First-principles data

optB88-vdW//rev-vdW-DF2 predicts that the bond scission of adsorbed CH<sub>2</sub>CCH<sub>2</sub> that gives CH<sub>2</sub>CCH* and H* on molybdenum (321) (remark: not checked against measurements) has a Δ<sub>r</sub>E for separately adsorbed species of -0.81 eV. optB88-vdW//rev-vdW-DF2 gives the bond scission of adsorbed SiF<sub>4</sub> that gives SiF<sub>3</sub>* and F* on tungsten (110) (remark: not checked against measurements) a Δ<sub>r</sub>E for separately adsorbed species of -0.80 eV. rev-vdW-DF2//r²SCAN+rVV10 predicts that the etch step *RuBr + *Br → RuBr2(g) (the Ru is an adatom, and takes Br from the terrace) on Ru(0001) with 4.0 Br/nm² on the terrace (1.01 nm² surface cell) (remark: not checked against measurements; the open-shell product is less sure) has a ΔE<sub>rxn</sub> (to separated products) of 5.41 eV, a reaction energy of the product desorption step of 5.31 eV and a ΔE<sub>des</sub> of the volatile product from its most stable adsorbed configuration located of 5.44 eV. rev-vdW-DF2 gives the surface reaction MoO(OH)Cl<sub>2</sub>* + H* → MoOCl<sub>2</sub>* + H<sub>2</sub>O* on the Si-terminated Mo<sub>3</sub>Si(110) surface (remark: this method puts whole depositions too far uphill) a Δ<sub>r</sub>E for separately adsorbed species of 0.28 eV. ωB97M-V//r²SCAN+rVV10 gives the reaction C2H7ClNSi* + H* → C2H8ClNSi at a full inhibitor layer of dichlorodimethylsilane (bound by SiMe2Cl2 + H* → SiC2H6Cl* + HCl; 2.6 per nm²) on amorphous Si3N4 with 4.3 NH2 and 4.3 NH per nm² (1.16 nm² cell) (remark: r2SCAN+rVV10 missed its lab check on layers' densities and losses; its edge-sharing tetrahedra may be unusually reactive; one patch of a glass that a learned potential made; the slab has a lower form) a reaction energy with products at infinite separation of 3.75 eV. optB88-vdW//rev-vdW-DF2 gives the dissociation of adsorbed AlHCl2 into adsorbed AlCl2 and H on Ir(111) (remark: this method puts whole depositions too far uphill; a bond is so stretched that an adsorbate may be little more than its pieces) a Δ<sub>r</sub>E for separately adsorbed species of 0.08 eV. optB88-vdW//rev-vdW-DF2 predicts that the reaction Al(C2H5)2(Cp)* → Al(C2H5)2* + (Cp)* on Al/Rh-terminated RhAl(110) (remark: this method puts whole depositions too far uphill) has a Δ<sub>r</sub>E for separately adsorbed species of 0.03 eV. HSE06-D3(BJ)//r²SCAN+rVV10 predicts that the reaction O-H* + SiMe2(C2H4CF3)(NMe2) → O-SiMe2(C2H4CF3)* + HNMe2 (SiMe2(C2H4CF3)(NMe2) = (dimethylamino)dimethyl(3,3,3-trifluoropropyl)silane) on methylated a-SiO<sub>2</sub> (SiOCH model) with 2.8 Si-CH<sub>3</sub> and 1.4 OH per nm² (1.45 nm² supercell) (remark: not checked against measurements; one patch of a glass that a learned potential made; the slab may have a lower form) has a reaction energy with the products still adsorbed, referenced to the separated reactants of -1.65 eV, a reaction energy including product desorption, relative to the separated reactants of -1.27 eV and a byproduct desorption energy, E<sub>des</sub> of 0.37 eV. optB88-vdW//rev-vdW-DF2 predicts that MoOCl<sub>3</sub>(a) → MoCl<sub>3</sub>(a) + O(a) on the Si-terminated (112) face of the tetragonal polymorph of MoSi<sub>2</sub> (remark: this method puts whole depositions too far uphill) has a Δ<sub>r</sub>E for separately adsorbed species of -1.10 eV. RPBE//r²SCAN+rVV10 predicts that the etch step (*Ge)SiCl3 + *Ge-Cl → *Ge-*Ge + SiCl4(g) (SiCl4 leaving, with a neighbour's Cl; once the site has reacted with 2 Cl2; Ge in place of three of the site's Si neighbours) on dimer-reconstructed Si(100)-(2×1) surface with each dimer atom capped by one Cl (1.18 nm² surface cell) (remark: r2SCAN+rVV10 missed its lab check on desorption; includes the strain of a crowded layer; other bonds change too) has a ΔE<sub>rxn</sub> (to separated products) of -3.41 eV. r²SCAN+rVV10//rev-vdW-DF2 gives Ni adatom formation via Ni(CH<sub>3</sub>CH(CH<sub>3</sub>)NC(CH<sub>2</sub>)NCH(CH<sub>3</sub>)CH<sub>3</sub>)* → Ni* + CH<sub>3</sub>CH(CH<sub>3</sub>)NC(CH<sub>2</sub>)NCH(CH<sub>3</sub>)CH<sub>3</sub>* on the Si-terminated (111) face of NiSi<sub>2</sub> (remark: this method puts whole depositions too far uphill) a Δ<sub>r</sub>E for separately adsorbed species of -0.38 eV. RPBE//r²SCAN+rVV10 predicts that the reaction SiHCl* → Si* + HCl(g) (elimination from an adsorbed fragment; the group's Cl leaves with one of its own H atoms) bridging the two atoms of one dimer (Ge and Ge) on H-terminated Si(001)-(2×1) with one monolayer of Ge on top, bare only at the reaction site (2.36 nm² surface cell) (remark: not checked against measurements) has a reaction energy with products at infinite separation of 1.84 eV, a reaction energy, final state = products on the surface before desorption of 1.90 eV and an E<sub>des</sub> (product) of -0.06 eV.